With DFT-r2SCAN, we obtain for GaAs (F-43m) with Al on 6.25% of the Ga sites (1.4×10²¹ cm⁻³) (periodic array of neutral dopants, at the undoped r2SCAN lattice, no spin-orbit coupling) (remark: not checked against measurements) a doped-to-undoped conduction band velocity ratio at the filling level for one electron per dopant, corrected for supercell band folding of 0.99, a spectral weight of the unfolded conduction band at the level corresponding to one electron per dopant of 98 %, an Al-derived fraction of the conduction band (CB) at the nominal Fermi level for one electron per impurity of 1.9 % and a wavefunction weight of the undoped conduction band on the replaced atom, at the nominal Fermi level for one electron per impurity atom of 3.9 %.
With ωB97M-V without VV10//ωB97X-D3(BJ), we obtain for gaseous SiH2(nBu) (name: butyldihydridosilicon) (remark: not checked against measurements) a mean static electronic polarizability ⟨α⟩ of 12.5 Å^3.
With transition-state theory on r2SCAN+rVV10, we obtain for the reaction RuO4 → RuO3* + O* at a full inhibitor layer of trimethoxy(propyl)silane (bound by Si(nPr)(OMe)3 → SiC5H13O2* + CH3O*; 1.7 per nm²), less one molecule per cell, on bare TiN(100) slab (1.78 nm² slab cell, gas phase at 10 Pa) (remark: not checked against measurements; from a constrained structure, not a true saddle; its electronic state is in doubt; with estimated vibrations) a lg of the reactive collision probability at the surface at 250 °C of 0.0.
With PBEsol ΔSCF on r2SCAN geometries, we obtain for an O atom (bonded to 4 Hf at 2.13 to 2.37 Å; 2.0 Å from the defect's centre; 4.5 Å into the monoclinic HfO2(010) from the electrode's outer plane) at an O vacancy (4.4 Å into the monoclinic HfO2(010) from the electrode's outer plane) in a stack of TiN(001)/m-HfO2(010)/TiN(001) stack with 7.5 extra O atoms per nm² (remark: atoms' shifts narrowly missed their lab check; one small model of the interface; the shift's zero is unsure by a few tenths of an eV) an O 1s core-level shift relative to the mean binding energy 3 to 5.5 Å from the metal in defect-free monoclinic HfO2(010) of 0.76 eV, an O 1s core-level shift in the initial-state approximation, referenced to the average over sites 3–5.5 Å from the metal in defect-free m-HfO2(010) of 0.87 eV and a final-state contribution to the O 1s core-level shift relative to the average line 3 to 5.5 Å from the metal in defect-free monoclinic HfO2(010) of -0.11 eV.
With ωB97M-V/C-PCM//B3LYP-D4, we obtain for hydrolytic Si–O cleavage facilitated by aqueous H2PO4⁻ in a Si(OH)2F-OSiH3 cluster representing SiO2 (associative attack at 1 molar etchant, with 3 more water molecules included explicitly) (remark: this method missed its lab check) a ΔG of the reactant complex vs. separated reactants (25 °C) of -7.8 kJ mol⁻¹, a first transition-state free energy referenced to the reactants at infinite separation (silicon–oxygen bond formation, 25 °C) of 37.9 kJ mol⁻¹, a ΔG for forming the first intermediate, an adduct, from the separate reactants at 25 °C of 24.1 kJ mol⁻¹, a G(INT2, adduct) − G(separated reactants) at 25 °C of 22.5 kJ mol⁻¹, a Gibbs free energy change from the isolated reactants to the third transition state (coupled Si-O cleavage and H transfer) at 25 °C of 47.1 kJ mol⁻¹ and a G(product complex) − G(separated reactants) at 25 °C of 14.9 kJ mol⁻¹.
Calculations on CH3CHC(CH)CHCHCH adsorbed on the Si-terminated CoSi2(111) surface with RPBE//rev-vdW-DF2 (remark: the same calculation in rev-vdW-DF2 missed its lab check) yield a formation energy referenced to gas-phase CH4 and H2 of 9.14 eV.
Calculations on the gas-phase dissociative ionization e⁻ + ScFCl2 → ScFCl + Cl⁺ + 2 e⁻ with ωB97M-V//ωB97X-D3(BJ) (remark: not checked against measurements) yield a thermochemical reaction threshold ΔE(0 K) of 18.16 eV.
Calculations on Sc3P in Pnma (at the r2SCAN equilibrium geometry, lattice constants ordered c < a < b) with r2SCAN + Boltzmann transport with a constant mean free path (remark: this method missed its lab check; the mean Hall coefficient's sign depends on the scattering that is assumed; the bands' parts of the mean Hall coefficient nearly cancel, so unequal scattering could change even its sign) yield a low-field Hall coefficient R0 for H ∥ a at T = 295 K of -3.77 ×10⁻¹⁰ m³/C, an ordinary RH at 295 K (H ∥ b, low-field limit, negative if electron-like) of -18.8 ×10⁻¹⁰ m³/C, a low-field ordinary Hall coefficient RH at 295 K for B ∥ c of 19.3 ×10⁻¹⁰ m³/C and a directionally averaged low-field Hall coefficient R0 at T = 295 K of -1.10 ×10⁻¹⁰ m³/C.
Calculations on an O atom (bonded to 1 Ga and 3 Zn; 3.34 Å from the defect) at interstitial H (charge +1; as a hydroxyl; nearest metals Zn at 2.2 Å, Zn at 2.4 Å, Zn at 2.5 Å, Ga at 2.5 Å and In at 2.7 Å) in a-In–Ga–Zn–O with cation ratio In:Ga:Zn = 1:1:2 with DFT-r2SCAN (remark: not checked against measurements; a learned potential made the glass; without the cell's charged background, about 0.2 eV higher per unit of positive charge; with the core hole its sign may differ) yield an initial-state ΔBE(O 1s) vs. the O mean in the defect-free film of 0.56 eV and an initial-state O 1s core-level binding energy shift relative to the same atom in the defect-free structure of 0.65 eV.
With DFT (LDA), we obtain for an AbA BcB-stacked MoSe2 bilayer at 0° twist (under +1% biaxial strain, stacking listed bottom to top, anions in uppercase) (remark: not checked against measurements) a calculated VBM–CBM gap of 1.0 eV.
Calculations on the gas-phase addition CrO2Cl2 + CH3OH → CrO(CH3O)(OH)Cl2 with ωB97X-D3(BJ) yield a H···O separation in the product after cleavage of this bond of 3.32 angstrom, a Mayer bond order of the broken H-O bond in the product of 0.00, a Cr–O internuclear separation for the product's new bond of 1.71 angstrom, a MBO of the newly formed Cr–O bond in the product of 1.24, a H–O internuclear separation for the product's new bond of 0.97 angstrom and a MBO of the newly formed H–O bond in the product of 0.92.
Calculations on polar orthorhombic ZrO2 (space group 29) with a cation-site Ce fraction of 6.25% (film orientation (001), biaxial strain 0%, one Zr30Ce2O64 SQS, switching path: uniform, via tetragonal) with r2SCAN+rVV10 (remark: not checked against measurements) yield a polarization switching barrier of 34.5 meV per formula unit, an energy offset of the reversed-polarization state from the starting state, without dopant migration of 2.7 meV per formula unit and a ferroelectric polarization Ps along c, half of the total reversal 2P_s of 50.9 μC/cm2.
Calculations on the gas-phase dissociative electron attachment e⁻ + Co(CO)(NO)(NCMe) → Co(CO)(NCMe)⁻ + NO (NCMe: acetonitrile) with PBE0-D3(BJ)//ωB97X-D3(BJ) (remark: not checked against measurements; a ground state's spin is unsure) yield a thermochemical reaction threshold ΔE(0 K) of 1.21 eV.
Calculations on W5Si3 in I4/mcm (Si-rich by 0.2 at.%) with PBEsol + transition-state theory with r2SCAN vibrations (remark: the same calculation in r2SCAN missed its lab check on diffusion in compounds; leaves out a mechanism that could be faster; a lower path may exist) yield an Ea(Si, ∥ c, 300 °C) for net transport, non-tracer of 2.98 eV, a log₁₀(Dc / cm² s⁻¹) for net Si transport at 100 °C (non-tracer) of -40.0, a log₁₀(Dc / cm² s⁻¹) for net Si transport at 300 °C (non-tracer) of -26.0 and a log₁₀(Dc / cm² s⁻¹) for net Si transport at 400 °C (non-tracer) of -22.1.
Calculations on the reaction [C2H3O2]* + AlMe3 → Me* + [C2H3O2]AlMe2* (AlMe3 = trimethylaluminium) at a full inhibitor layer of acetic acid (bound by AcOH → C2H3O2* + ½ H2; 7.4 per nm²), less one molecule per cell, on W (110), bare (1.48 nm² slab cell, gas phase at 10 Pa) with transition-state theory on optB88-vdW//r2SCAN+rVV10 (remark: not checked against measurements; from a constrained structure, not a true saddle; with estimated vibrations) yield a log10[k(250 °C)/s⁻¹] for the adsorbed precursor state reacting of -12.0.
With r2SCAN+rVV10, we obtain for the band of the rock of CH3 bonded to N (mixed with the antisymmetric deformation of CH3 bonded to N; the highest in wavenumber of 3 such; 2 modes per cell) at the reacting site after the step N-H* + SiMe2(NMe2)2 → N-SiMe(NMe2)2* + CH4 on (0001)-oriented β-Si3N4 with 6.0 NH2 and 6.0 NH surface species per nm² (in-plane cell area of 1.5 nm²) (remark: such values missed their lab check in r2SCAN+rVV10; the product may have lower forms) a lowest harmonic normal-mode frequency within the band of 1299 cm-1 and a harmonic vibrational frequency of the band's highest mode of 1305 cm-1.